Simulation summary

| Formula | Symmetry | Theory | K0 [GPa] |
|---|---|---|---|
| double perovskite NaLa2TaO6 | - | r²SCAN | 109 |
| Y3AgGa3Ge2 | P-62m, No. 189 | r²SCAN | 82 |
| gratonite Pb9As4S15 | - | r2SCAN+rVV10 | 35 |
| Bi2Sn3Se6 | R-3m | r2SCAN+rVV10 | 41 |
| Ba6Mg5Zn | Cmmm, No. 65 | r²SCAN | 17 |
| La4IrSeS2 | P2/m, No. 10 | r2SCAN+rVV10 | 74 |
| LuFe6Ge6 | P6/mmm | r²SCAN | 131 |
| Ti2V2Ru | I4/mmm, No. 139 | r²SCAN | 148 |